First-principles data

Task: estimate the MACE-MPA-0 (machine-learned potential) result for Sc2HfCu in P4/mmm.
Answer: average volume per atom 20.0 Å³/atom

Q: What does DFT-PBEsol give for VTi3C2N2 in P4/mmm?
A: The average volume per atom is 9.3 Å³/atom.

Task: estimate the PET-OMat-S (machine-learned potential) result for CaPdNiP2 in I-4m2 ([001] axis strained uniaxially by +2.4%).
Answer: average volume per atom 15.8 Å³/atom

Task: estimate the DFT-r2SCAN result for TaAl2 in P6/mmm.
Answer: average volume per atom 16.0 Å³/atom